When the gas-phase dissociative electron attachment e⁻ + C5Me5 → C9H12⁻ (SMILES CC1=C(C)C(C)=C(C)[C]1) + CH3 (parent molecule: pentamethylcyclopentadienyl radical) is calculated with r2SCAN-D4//ωB97X-D3(BJ) (remark: not checked against measurements), the thermodynamic threshold energy at 0 K is 2.92 eV.
We ran ωB97M-V//ωB97X-D3(BJ) on the gas-phase dissociative electron attachment e⁻ + SnMe(OH)2 → Sn(OH)2 + CH3⁻ (remark: not checked against measurements) and found that its thermodynamic threshold energy at 0 K is 0.74 eV.
We ran r2SCAN-D4//ωB97X-D3(BJ) on dissociative ionization of gaseous HfF2(NH2) into HfF(NH2) + F⁺ + 2 e⁻ by electron impact (remark: not checked against measurements; the spin-orbit correction may lower a closed shell slightly too much) and found that its thermodynamic threshold energy at 0 K is 24.55 eV.
When the gas-phase dissociative electron attachment e⁻ + SiF2(NHtBu) → SiF2⁻ + NHtBu is calculated with r2SCAN-D4//ωB97X-D3(BJ) (remark: not checked against measurements), the thermodynamic threshold energy at 0 K is 1.99 eV.
When dissociative ionization of gas-phase AlF2Cl by electron impact to give AlFCl⁺ + F + 2e⁻ is calculated with r2SCAN-D4//ωB97X-D3(BJ) (remark: not checked against measurements), the thermodynamic threshold energy at 0 K is 14.82 eV.
We ran B2GP-PLYP-D3(BJ)//ωB97X-D3(BJ) on dissociative electron attachment to gas-phase CH2Br2 yielding CHBr2⁻ + H (remark: not checked against measurements) and found that its thermodynamic threshold energy at 0 K is 2.43 eV.
When the gas-phase dissociative electron attachment e⁻ + InMe(CF3) → In(CF3) + CH3⁻ is calculated with ωB97M-V//ωB97X-D3(BJ) (remark: not checked against measurements), the thermodynamic threshold energy at 0 K is 0.92 eV.
We ran CCSD(T)//ωB97X-D3(BJ) on the dissociative attachment process e + MoO2Cl(OH) → Cl⁻ + MoO2(OH) in the gas phase (remark: not checked against measurements; some of this molecule's thresholds have a large triples correction) and found that its thermodynamic threshold energy at 0 K is 0.73 eV.
We ran CCSD(T)//ωB97X-D3(BJ) on the gas-phase ion-pair formation e⁻ + BMe2(AsH3) → BMe2⁻ + AsH3⁺ + e⁻ (remark: not checked against measurements; the neutral has a lower form) and found that its thermodynamic threshold energy at 0 K is 9.99 eV.
When dissociative electron attachment to gas-phase MoSF2 yielding MoF2⁻ + S is calculated with PBE0-D3(BJ)//ωB97X-D3(BJ) (remark: not checked against measurements; a ground state's spin is unsure), the thermodynamic threshold energy at 0 K is 3.19 eV.
When the gas-phase dissociative ionization e⁻ + ZnEt(OMe) → Zn(OMe)⁺ + C2H5 + 2 e⁻ is calculated with PBE0-D3(BJ)//ωB97X-D3(BJ) (remark: not checked against measurements), the thermodynamic threshold energy at 0 K is 11.24 eV.
When the gas-phase ion-pair formation e⁻ + AlH2Me → AlHMe⁺ + H⁻ + e⁻ is calculated with PBE0-D3(BJ)//ωB97X-D3(BJ) (remark: not checked against measurements), the thermodynamic threshold energy at 0 K is 9.48 eV.
When the gas-phase ion-pair formation e⁻ + AlHCl → AlH⁺ + Cl⁻ + e⁻ is calculated with B2GP-PLYP-D3(BJ)//ωB97X-D3(BJ) (remark: not checked against measurements), the thermodynamic threshold energy at 0 K is 8.25 eV.
We ran B2GP-PLYP-D3(BJ)//ωB97X-D3(BJ) on the gas-phase dissociative ionization e⁻ + Co(NH2)(chd) → Co(chd)⁺ + NH2 + 2 e⁻ (chd: 1,3-cyclohexadiene) (remark: not checked against measurements; a ground state's spin is unsure; spin-contaminated) and found that its thermodynamic threshold energy at 0 K is 8.67 eV.
We ran r2SCAN-D4//ωB97X-D3(BJ) on dissociative electron attachment to gas-phase TiCl2I yielding TiClI⁻ + Cl (remark: not checked against measurements; a ground state's spin is unsure) and found that its thermodynamic threshold energy at 0 K is 3.06 eV.
We ran ωB97M-V//ωB97X-D3(BJ) on the gas-phase dissociative ionization e⁻ + InMe2(NEtMe) → InMe(NEtMe) + CH3⁺ + 2 e⁻ (remark: not checked against measurements) and found that its thermodynamic threshold energy at 0 K is 12.49 eV.